| crystal | symmetry | method | remark | net magnetic moment μ [μ_B/atom] |
|---|---|---|---|---|
| NbW2Os | P42/mmc, #131 | r2SCAN | - | 0.00 |
| Ba3CrTe5 | P63/mcm | r2SCAN | - | 0.00 |
| BaFe2OSe2 | Pmmn, #59 | r2SCAN+rVV10 | - | 0.00 |
| LiLuPtIn | F-43m, #216 | r2SCAN | - | 0.00 |
| NiMnF4 | Cmmm, #65 | HSE06 | - | 0.50 |
| KZn2I5 | C2, #5 | r2SCAN | - | 0.00 |
| Na2CoFe2O5 | Cc, #9 | r2SCAN | - | 0.00 |
| Ni2PdP | Cmcm, #63 | r2SCAN | - | 0.00 |
| AgAs2O6 | P3112 | r2SCAN | - | 0.00 |
| Fe3Ir | Fm-3m, #225 | r2SCAN | - | 2.40 |
| CdSb2 | I4122 | r2SCAN+rVV10 | - | 0.00 |
| Ru2Sn3 | P-4c2 | r2SCAN | - | 0.00 |
| B4CO4 | Cmc21, #36 | r2SCAN | - | 0.00 |
| KPbNbTcO6 | F-43m | HSE06+D3 | - | 0.00 |
| ScAl4CON3 | R3m, #160 | r2SCAN | - | 0.00 |
| ZnS2O7 | C2, #5 | HSE06 | - | 0.00 |
| Ba4CdS5 | I4/m, #87 | r2SCAN | - | 0.00 |
| Ba2SrTi3O9 | Cmm2, #35 | r2SCAN | - | 0.00 |
| Li3ZnH5 | I4/mcm | PBE | - | 0.00 |
| KNd2NbO6 | C2/m, #12 | HSE06 | 4f moments left out | 0.00 |
| Na3Lu2Cl9 | P1, #1 | r2SCAN+rVV10 | - | 0.00 |
| Cu2CdSe6 | P21/c, #14 | r2SCAN | - | 0.00 |
| Ru2O5 | C2/c, #15 | r2SCAN+rVV10 | - | 0.00 |
| Th2Te | P4/nmm, #129 | r2SCAN+rVV10 | - | 0.00 |